Simulation summary

Compound; Symmetry; System; Functional; Remark; Result
α-cristobalite SiO2(101) surface with 4.9 single silanol groups per nm²; -; "C atom (in C12H34HfN4; bonded to 3 H and C; one of 4 alike) of reacted Hf(NEtMe)4 (turned into C12H34HfN4 (with H2 from the slab, on O)), surface coverage 0.61 nm⁻²"; r2SCAN on r2SCAN+rVV10 geometries; other products may be lower; "Bader effective charge of carbon in the ground state 0.04 e; C Bader charge (core-hole state, incl. hole charge) -1.08 e; number of electrons gained by the adsorbate on core-hole formation from Bader analysis, which overestimates the charge transfer 0.08; range (max − min) of C 1s shifts over like atoms in the initial-state approximation 0.38 eV"
gas-phase reaction Al(OH)3 → Al(OH)2 + OH; -; -; a collision-limit estimate on PBE0-D3(BJ); not checked against measurements; "log10 of an upper bound on the high-pressure rate constant in s⁻¹ at 200 °C -38.3; log10 of an upper bound on the high-pressure rate constant in s⁻¹ at 300 °C -28.5; log10 of an upper bound on the high-pressure rate constant in s⁻¹ at 400 °C -21.6"
gaseous MoBr2; -; name: molybdenum dibromide; ωB97X-D3(BJ); -; zero-point energy 0.039 eV
H2 adsorbate on Al3Ta(110), Al-terminated; -; -; r2SCAN+rVV10//rev-vdW-DF2; the same calculation in rev-vdW-DF2 missed its lab check on binding energies; "harmonic free energy of adsorption at 10 Pa and 200 °C 0.64 eV; harmonic free energy of adsorption at 10 Pa and 300 °C 0.78 eV; harmonic free energy of adsorption at 10 Pa and 400 °C 0.91 eV"
reaction cyclo[CH(SiH2)CHCHCHCH]* → (Cp)* + SiH2* on Si-terminated ZrSi2(021) (axes c < a < b); -; -; RPBE//rev-vdW-DF2; -; barrier height from the adsorbed reactant to the transition state 0.62 eV
rutile TiO2; -; Bi atom occupying a Ti lattice site (BiTi); r2SCAN with HSE06 band edges; "such peaks were too low in GaN; this method missed its lab check on levels"; Eem (radiative e⁻ capture, initial charge 0) 0.99 eV
Zr; P6_3/mmc; Ta on a lattice site (TaZr); r2SCAN; -; "Ta site moment, m(Ta) 0.0 Bohr magnetons; relaxation volume -6.3 Å³; d_min(Ta-Zr) 3.13 angstrom"
a-InGaZnO4 cooled at a rate of 3 × 10¹² K/s; -; "O atom (bonded to 1 In, 2 Ga and 1 Zn; 2.69 Å from the defect) at an O vacancy holding one H (charge +1; as H on metal; the missing O was bonded to 1 In, 1 Ga and 1 Zn; nearest metals In at 1.7 Å, Ga at 2.1 Å, Zn at 2.2 Å, Zn at 2.8 Å and Ga at 3.0 Å)"; r2SCAN; "not checked against measurements; a learned potential made the glass; without the cell's charged background, about 0.2 eV higher per unit of positive charge; with the core hole its sign may differ"; "initial-state O 1s core-level binding energy shift relative to the O average in the defect-free film 0.54 eV; initial-state oxygen 1s core-electron binding energy minus that of the same atom without the defect 0.25 eV"
SiH3OH* on Mo(110); -; -; r2SCAN+rVV10//rev-vdW-DF2; "the same calculation in rev-vdW-DF2 missed its lab check on binding energies; some starts fell apart, so it may be short-lived"; "harmonic free energy of adsorption at 10 Pa and 200 °C -1.71 eV; harmonic free energy of adsorption at 10 Pa and 300 °C -1.45 eV; harmonic free energy of adsorption at 10 Pa and 400 °C -1.19 eV"
clean Si(100)-p(2×2) surface with asymmetric dimers; -; Cl atom (bonded to Si of the surface) of the adsorbed product of the step SiMe3Cl → SiMe3* + Cl*, surface coverage 0.85 nm⁻²; PBEsol ΔSCF on r2SCAN+rVV10 geometries; "not checked against measurements; the product may have lower forms"; Cl 2p3/2 binding energy minus that of Cl bonded to Si in gaseous SiMe3Cl -1.33 eV
C2H4 on AlN(0001) with the top Al atoms 75% NH2- and 25% NH3-covered; -; molecular adsorption, coverage 1.00 nm⁻²; r2SCAN+rVV10; the slab has an unscreened polarization field; "deformation energy of the substrate 0.00 eV; deformation energy of the adsorbate 0.00 eV; E_int between the deformed adsorbate and surface -0.23 eV; nonlocal correlation contribution to the adsorption energy (dispersion) -0.13 eV; ΔZPE_ads 0.02 eV; maximum harmonic frequency of the adsorbate 3219 cm^-1"
electron-induced loss of a singly charged bromine cation from gas-phase GeClBr leaving neutral GeCl and 2 free electrons; -; -; B2GP-PLYP-D3(BJ)//ωB97X-D3(BJ); not checked against measurements; thermodynamic threshold energy at 0 K 15.14 eV
periodic stack of TiO2 and HfO2 (101) layers sharing one rutile lattice; -; 1 then 1 cation planes per repeat, zero-stress cell, Pc (No. 7); DD-PBE0 on r2SCAN+rVV10 geometries; not checked against measurements; calculated band gap Eg 4.08 eV
single Pt atom adsorbed on graphene; -; -; rev-vdW-DF2; the same calculation in r2SCAN+rVV10 missed its lab check on metal adatoms; adatom adsorption energy, E_ads = E(slab+atom) − E(slab) − E(atom) -1.869 eV
HfF4 (100) surface; -; ligand transfer F* + SiHCl(CH3)2 → Cl* + SiHF(CH3)2, which hands Cl to a top Hf atom (originally bonded to 6 F), cell area 1.52 nm²; r2SCAN+rVV10; -; "chlorine-hafnium distance in the transition-state geometry, for the bond that forms 2.47 angstrom; silicon-fluorine distance in the transition-state geometry, for the bond that forms 2.08 angstrom; Si-Cl separation at the saddle point (bond broken in the reaction) 2.54 angstrom; F-Hf separation at the saddle point (bond broken in the reaction) 2.03 angstrom; ν_imag of the transition state (lower bound) 201 cm^-1"
V_O in a-Ga-Zn-O (Ga:Zn = 2:1); -; 168-atom supercell, sample 1; DD-PBE0 + transition-state theory with r2SCAN prefactors; "a learned potential made the glass; not checked against measurements"; "lg(D / cm² s⁻¹) at 100 °C for q = +2 -29.7; lg(D / cm² s⁻¹) at 200 °C for q = +2 -23.7; lg(D / cm² s⁻¹) at 300 °C for q = +2 -19.8; lg(D / cm² s⁻¹) at 400 °C for q = +2 -17.1"
CH3C(C)O* on Rh(111); -; -; rev-vdW-DF2; this method missed its lab check; E_f [CH4(g)/H2O(g)/H2(g) reference] 2.93 eV
short-circuited thin-film capacitor of (001)-oriented P4mm BaTiO3 contacted by the RuO2 planes of two SrRuO3(001) electrodes; -; 17 cation planes thick, ending in BaO, cubic perovskite SrRuO3 strained to fit the film, abrupt single-domain model, with Pb in place of all the outermost cations at its top interface, polarized away from the top interface, planes counted from the interface that the polarization points away from; r2SCAN+rVV10; not checked against measurements; "average cation Bader charge in cation layer 1 1.45 e; average cation Bader charge in cation layer 2 2.30 e; average cation Bader charge in cation layer 3 1.56 e; average cation Bader charge in cation layer 4 2.30 e; average cation Bader charge in cation layer 5 1.56 e; average cation Bader charge in cation layer 6 2.30 e"
aqueous conversion of [TiO(H2O)5]²⁺ (octahedral, singlet) to [TiO(H2O)6]²⁺ (pentagonal bipyramidal, singlet); -; stoichiometry completed with H₂O(l); LC-ωPBE-D3(BJ)/SMD//B3LYP-D4 with no outer waters; not checked against measurements; standard Gibbs free energy change at 25 °C 39.4 kJ/mol
gas-phase EI fragmentation of GeH2(SiH3) giving [GeH2]⁺ (a loose complex of fragments) + SiH3 + 2e⁻; -; -; CCSD(T)//ωB97X-D3(BJ); not checked against measurements; thermodynamic threshold energy at 0 K 10.95 eV
the gas-phase dissociation SiMe3(OAc) → SiMe3 + OAc; -; -; r2SCAN-D4//ωB97X-D3(BJ); not checked against measurements; dissociation energy at 0 K 4.79 eV
Mo(CO)4 adsorbed on the Mo/N-terminated (001) surface of β-Mo2N; -; -; rev-vdW-DF2; "a bond is so stretched that an adsorbate may be little more than its pieces; a ligand is bound by another atom than usual"; "closest Mo(ads)–N(surf) contact 2.17 angstrom; shortest Mo(adsorbate)–Mo(surface) bond length 2.64 angstrom; closest C(ads)–Mo(surf) contact 2.12 angstrom; closest O(ads)–Mo(surf) contact 2.20 angstrom; longest intra-adsorbate Mo-C bond length 2.11 angstrom; longest intra-adsorbate C-O bond length 1.35 angstrom"
Al(N(CH3)2)2F* → Al(N(CH3)2)2* + F* on the Al/Rh-terminated RhAl(110) surface; -; -; rev-vdW-DF2; this method puts whole depositions too far uphill; reaction energy relative to isolated adsorbed species, without coadsorbate interactions 0.83 eV
gas-phase dissociation ZnH(NMe2) → ZnH + NMe2; -; -; B2GP-PLYP-D3(BJ)//ωB97X-D3(BJ); not checked against measurements; dissociation energy at 0 K 3.01 eV